{"compound": "Ga8ON7", "space_group": "P3m1, no. 156", "method": "r2SCAN meta-GGA", "smallest principal plasma frequency ħω_p [eV]": 1.65, "principal plasma energy ratio ħω_p,mid/ħω_p,max": 1, "solar absorptance of a flat surface [%]": 75, "visible light transmission (VLT) at 10 nm film thickness [%]": 95, "plasmonic quality factor −ε_1/ε_2 at 633 nm": 0.00, "reflectance at 633 nm [%]": 5}
{"compound": "Nb3ZnMgLiN6", "space_group": "C2, no. 5", "method": "r2SCAN meta-GGA", "smallest principal plasma frequency ħω_p [eV]": 2.26, "principal plasma energy ratio ħω_p,mid/ħω_p,max": 0.97, "solar absorptance of a flat surface [%]": 60, "visible light transmission (VLT) at 10 nm film thickness [%]": 50, "plasmonic quality factor −ε_1/ε_2 at 633 nm": 0.00, "reflectance at 633 nm [%]": 28}